| crystal | space group | theory | remark | result |
|---|---|---|---|---|
| Ca2MgP2 | Cmc21 | r2SCAN | signs depend on the cell's orientation | ionic contribution to the Pockels coefficient r23 0.94 pm/V; ionic contribution to the Pockels coefficient r42 0.50 pm/V; ionic contribution to the Pockels coefficient r13 0.68 pm/V; ionic contribution to the Pockels coefficient r33 -0.60 pm/V; ionic contribution to the Pockels coefficient r51 -0.10 pm/V |
| RbBi(SCN)4 | P21212 | r2SCAN | signs depend on the cell's orientation | ionic contribution to the Pockels coefficient r63 -7.10 pm/V; ionic contribution to the Pockels coefficient r52 -6.19 pm/V; ionic contribution to the Pockels coefficient r41 -2.17 pm/V |
| aluminium vanadate | I-4 | r2SCAN | signs depend on the cell's orientation | ionic contribution to the Pockels coefficient r51 -0.67 pm/V; ionic contribution to the Pockels coefficient r13 -0.42 pm/V; ionic contribution to the Pockels coefficient r41 0.20 pm/V; ionic contribution to the Pockels coefficient r63 0.21 pm/V |
| Ba2Ga2SiO7 | P21 | r2SCAN | signs depend on the cell's orientation | ionic contribution to the Pockels coefficient r32 0.37 pm/V; ionic contribution to the Pockels coefficient r52 0.35 pm/V; ionic contribution to the Pockels coefficient r63 0.34 pm/V; ionic contribution to the Pockels coefficient r41 -0.16 pm/V; ionic contribution to the Pockels coefficient r22 -0.24 pm/V; ionic contribution to the Pockels coefficient r61 0.03 pm/V |
| SrCaTi2N4 | P4mm | r2SCAN | signs depend on the cell's orientation | ionic contribution to the Pockels coefficient r51 -0.71 pm/V; ionic contribution to the Pockels coefficient r13 -0.06 pm/V; ionic contribution to the Pockels coefficient r33 0.12 pm/V |
| BaSi7P10 | P1 | r2SCAN | signs depend on the cell's orientation | ionic contribution to the Pockels coefficient r11 0.55 pm/V; ionic contribution to the Pockels coefficient r32 0.05 pm/V; ionic contribution to the Pockels coefficient r43 -0.15 pm/V; ionic contribution to the Pockels coefficient r51 -0.01 pm/V; ionic contribution to the Pockels coefficient r13 0.02 pm/V; ionic contribution to the Pockels coefficient r62 -0.10 pm/V |
| InSe3 | P1 | r2SCAN and r2SCAN+rVV10 | signs depend on the cell's orientation | ionic contribution to the Pockels coefficient r11 7.33 pm/V; ionic contribution to the Pockels coefficient r22 -0.46 pm/V; ionic contribution to the Pockels coefficient r33 -3.89 pm/V; ionic contribution to the Pockels coefficient r62 -1.38 pm/V; ionic contribution to the Pockels coefficient r42 -3.29 pm/V; ionic contribution to the Pockels coefficient r43 2.41 pm/V |
| CsAlSiO4 | Pna21 | r2SCAN | signs depend on the cell's orientation | ionic contribution to the Pockels coefficient r42 0.22 pm/V; ionic contribution to the Pockels coefficient r23 0.20 pm/V; ionic contribution to the Pockels coefficient r51 -0.39 pm/V; ionic contribution to the Pockels coefficient r33 -0.22 pm/V; ionic contribution to the Pockels coefficient r13 -0.22 pm/V |
| Sr2ScGaO5 | Ima2 | r2SCAN | signs depend on the cell's orientation | ionic contribution to the Pockels coefficient r33 -2.67 pm/V; ionic contribution to the Pockels coefficient r13 1.46 pm/V; ionic contribution to the Pockels coefficient r51 0.62 pm/V; ionic contribution to the Pockels coefficient r42 0.24 pm/V; ionic contribution to the Pockels coefficient r23 0.05 pm/V |